Computed values

Within DFT (r2SCAN), the antipolar Pbca phase of ZrO2 with 12.5% cation-site Gd and 6.25% anion-site F substitution (zero external stress, random alloy modelled by one Zr28Gd4O60F4 SQS) (remark: not checked against measurements) is found to have a relative energy with respect to the ferroelectric Pca2_1 phase of -7.4 meV per formula unit.

P21/c ZrO2 with 3.12% of the cations replaced by Mg and 6.25% by Nb (zero external stress, random alloy modelled by one Zr29Nb2MgO64 SQS) was studied in HSE06 on r²SCAN+rVV10 geometries (remark: not checked against measurements), where its relative energy with respect to the ferroelectric Pca2_1 phase equals -59.6 meV per formula unit.

Mg/Mo-codoped ZrO2 in the antipolar Pbca phase, 3.12 cation% Mg and 3.12 cation% Mo (zero external stress, random alloy modelled by one Zr30MgMoO64 SQS) was studied in DFT (PBEsol) (remark: not checked against measurements), where its relative energy with respect to the ferroelectric Pca2_1 phase equals -11.0 meV per formula unit.

Within r²SCAN+rVV10, monoclinic (P21/c) HfO2 with Pr on 12.5% of the cation sites and compensating vacancies on 3.12% of the O sites (stress-free, one quasi-random Hf28Pr4O62 cell) (remark: not checked against measurements; the polar phase is strongly distorted) is found to have a relative energy with respect to the ferroelectric Pca2_1 phase of -8.8 meV per formula unit.

Within HSE06 on r²SCAN+rVV10 geometries, t-phase Hf0.5Zr0.5O2 (space group P42/nmc) with 3.12 cation% La and 3.12 cation% P (zero external stress, random alloy modelled by one Hf15Zr15LaPO64 SQS) (remark: the same calculation in r2SCAN+rVV10 missed its lab check) is found to have a relative energy with respect to the ferroelectric Pca2_1 phase of -24.6 meV per formula unit.

Within DFT (r2SCAN), tetragonal (P42/nmc) Hf0.75Zr0.25O2 with La on 6.25% of the cation sites and compensating vacancies on 1.56% of the O sites (stress-free, one quasi-random Hf23Zr7La2O63 cell) (remark: the same calculation in r2SCAN+rVV10 missed its lab check; the tetragonal cell is distorted, and is tetragonal only on average) is found to have a relative energy with respect to the ferroelectric Pca2_1 phase of 30.2 meV per formula unit.

Within DFT (r2SCAN), antipolar orthorhombic (Pbca) HfO2 with La on 12.5% of the cation sites and compensating vacancies on 3.12% of the O sites, with the dopants filling adjacent cation planes in turn, normal to the polar phase's a axis (stress-free, Hf28La4O62 cell) (remark: not checked against measurements) is found to have a relative energy with respect to the ferroelectric Pca2_1 phase of -22.9 meV per formula unit.

Within r²SCAN+rVV10, antipolar orthorhombic Pbca Hf0.75Zr0.25O2 with a calcium cation fraction of 6.25% and a compensating oxygen-vacancy concentration of 3.12% of O sites (zero external stress, random alloy modelled by one Hf23Zr7Ca2O62 SQS) (remark: not checked against measurements) is found to have a relative energy with respect to the ferroelectric Pca2_1 phase of -23.0 meV per formula unit.